{"formula": "Bi2Sb2S3Se3", "sg": "Cm", "xc": "DFT (LDA)", "remark": "doubtful: the gap is so narrow that the bands may be inverted", "conduction-band effective mass [mₑ]": 0.19}
{"formula": "gallium arsenide", "case": "(110) slab, 12.2-Å-thick slab", "experiment": "ionisation energy 5.5 eV (zinc blende, single crystal, (110) face, cleaved in UHV)", "xc": "DFT (PBE)", "ionization energy [eV]": 4.90}